| Crystal | Space group | Functional | Lanthanum 5d occupation number per atom | DOS-weighted average of E − E_F over occupied La 5d states [eV] | Lanthanum 4f occupation number per atom | DOS-weighted average of E − E_F over occupied La 4f states [eV] | Nickel 3d occupation number per atom | DOS-weighted average of E − E_F over occupied Ni 3d states [eV] |
|---|---|---|---|---|---|---|---|---|
| La3Ni4Ge4 | No. 71 | r2SCAN | 2.2 | -2.46 | 0.2 | -1.60 | 8.9 | -1.78 |